Calculated properties

* 4H-SiC (P63mc), vanadium (V, which isn't a vacancy) on Si's site next to a vacancy of C, on the hexagonal site of C and the hexagonal site of Si, net spin 1 μB at charge 0 and 0 μB at charge -1: DD-r2SCAN (remark: the spin is unsure; a lower electronic state was found; the carrier changes its orbital on the way; from an extrapolated curve; such barriers missed their lab check, and real ones can be far lower) classical thermal barrier for hole capture from the 1D configuration-coordinate model, starting charge state -1 0.86 eV
* wurtzite GaN (P6₃mc, no. 186), substitutional B impurity at the Ga site adjacent to a substitutional As impurity at the N site, total magnetization (μB): 0 for q = +2, 1 for q = +1: r2SCAN (remark: one charge would lose its carrier to a band; such barriers missed their lab check, and real ones can be far lower) classical thermal barrier for hole capture from the 1D configuration-coordinate model, starting charge state +1 0.33 eV